Computed values

HSE06 with spin–orbit coupling predicts that P for Si in the film (site 24, with 6 Ti and 3 Si as neighbours) at a contact of amorphous Ti0.50Si0.50 on Si, wide sample 7 has a bulk-to-site segregation energy of -0.86 eV and a change in electron barrier height (ΔΦB,n) of -0.005 eV.